SnRh<sub>2</sub>Li (Fm-3m, no. 225) by RPBE → mean atomic volume 15 Å³/atom
Ta<sub>2</sub>PtP<sub>3</sub>F<sub>3</sub> (Cm, no. 8) by PBE+D3(BJ) → mean atomic volume 16 Å³/atom
ordered ZnS<sub>0.5</sub>Se<sub>0.5</sub> (P3m1, no. 156) by DFT-PBEsol → a-axis length 3.877 Å, unit-cell edge length c 25.42 Å, volumetric mass density 4.853 g cm⁻³, mean nearest-neighbour distance 2.356 Å, shortest S–neighbor distance in the first coordination shell 2.312 Å, longest S–neighbour distance in the first coordination sphere 2.353 Å
RuZrBa<sub>2</sub>O<sub>6</sub> (Fm-3m, no. 225), -2% biaxial strain in the (001) plane by SevenNet-0 (machine-learned potential) → energy relative to the unstrained structure 10.56 meV per atom, mean in-plane stress σ<sub>∥</sub> (positive = tensile) -6.170 GPa
cubic AlLaO<sub>3</sub>, -3% uniaxial strain along [111] by GW (G0W0 from PBE) → calculated minimum vertical band gap 4.758 eV [experimental value: unstrained AlLaO3 (perovskite, R-3c): band gap 5.6 eV]
NiZr<sub>2</sub> (I4/mcm, no. 140), at 4 GPa by EAM (force field) → frequency of the lowest Γ-point optical mode (negative values denote imaginary frequencies) 100.4 cm⁻¹
Sn<sub>2</sub>Zn<sub>2</sub>P<sub>3</sub>As (C2, no. 5), +2% biaxial strain in the (010) plane, other dimensions held by GLLB-SC → calculated minimum vertical band gap 0.993 eV
PdNi7 (Pmmm) by SevenNet-0 (machine-learned potential) → mean atomic volume 11 Å³/atom
ordered Si<sub>0.5</sub>Ge<sub>0.5</sub> (I-4m2, no. 119) by DFT-PBEsol → formation energy 0.2 eV/atom
BaSrTi2O6 (Amm2), -1% uniaxial strain along [100] by DFT-PBEsol → calculated electronic band gap 2.1 eV [experimental value: Ba0.5Sr0.5TiO3 (alloy, Pm-3m): optical gap 3.96 eV (film)]
Li2SbNbO6 (P4/m) by DFT-PBEsol (remark: doubtful) → orientationally averaged effective hole mass (harmonic average) 1.544 m_0
TiWSe<sub>2</sub>Te<sub>2</sub> (P3m1, no. 156) by r²SCAN+D3(BJ) → formation energy -0.6 eV/atom
CuAu-ordered InGaSb2 (P-4m2) by DFT-PBEsol → mean atomic volume 32 Å³/atom
NiCo<sub>4</sub>Ge (P-6m2, no. 187), at 7.5 GPa by DFT-r2SCAN → net magnetization 1.1 μ_B/atom
AgP<sub>2</sub>SbSe<sub>6</sub> (C2, no. 5) by HSE06@PBE → calculated minimum vertical band gap 1.729 eV
Ba2ZrTiSe6 (Pmm2), at 6 GPa by DFT-r2SCAN (remark: doubtful: the k-mesh, or the interpolation on it, may be too coarse) → near-Fermi-level density of states (DOS, window half-width ≈ 0.2 eV) 0.076 states/eV per atom